DFT results

Task: estimate the r2SCAN with independent particles and HSE06's gap, where absorption reaches 1 per μm result for Na3MoO3F3 (space group R3, no. 146) (remark: by direct transitions alone, 0.16 eV above the indirect gap).
Answer: photon energy at which absorption reaches 1 per μm 5.75 eV

Task: estimate the r2SCAN+U with independent particles and r2SCAN+U's gap, where absorption reaches 1 per μm result for TaVO4 (space group I41md) (remark: by direct transitions alone, 0.11 eV above the indirect gap).
Answer: photon energy at which absorption reaches 1 per μm 1.37 eV

Task: estimate the r2SCAN+rVV10 with independent particles and HSE06's gap, where absorption reaches 1 per μm result for K2AgRhI6 (space group P-3m1, no. 164) (remark: by direct transitions alone, 0.18 eV above the indirect gap).
Answer: photon energy at which absorption reaches 1 per μm 1.86 eV

Task: estimate the r2SCAN+rVV10 with independent particles and HSE06's gap, where absorption reaches 1 per μm result for AgMg2AlTe4 (space group I-42m, no. 121).
Answer: photon energy at which absorption reaches 1 per μm 2.79 eV